Simulation summary

With r²SCAN, we obtain for RhPt₅ in C2/m a resistivity times mean free path along worst axis of 6.08 ×10⁻¹⁶ Ω m² and a spin polarisation of current of 3 %.
With r²SCAN, we obtain for ZrNi₆In in P4/mmm a resistivity times mean free path along worst axis of 22.8 ×10⁻¹⁶ Ω m² and a spin polarisation of current of 8 %.
With r2SCAN+rVV10, we obtain for BaZrAs in P4/nmm a resistivity times mean free path along worst axis of 53.6 ×10⁻¹⁶ Ω m².
With r²SCAN, we obtain for NiPt₂Zn₈ in Immm a resistivity times mean free path along worst axis of 19.1 ×10⁻¹⁶ Ω m².
Calculations on Sc₂Co₃Ru in R-3m with r²SCAN yield a resistivity times mean free path along worst axis of 16.9 ×10⁻¹⁶ Ω m² and a spin polarisation of current of 21 %.
With r²SCAN, we obtain for Y2Cu3Ga in Imm2 a resistivity times mean free path along worst axis of 15.0 ×10⁻¹⁶ Ω m².
With r²SCAN, we obtain for Ti₂NbTe in P4/mmm a resistivity times mean free path along worst axis of 22.8 ×10⁻¹⁶ Ω m².
Calculations on TaRu₃Al₂ in P4/mmm with r²SCAN yield a resistivity times mean free path along worst axis of 14.6 ×10⁻¹⁶ Ω m².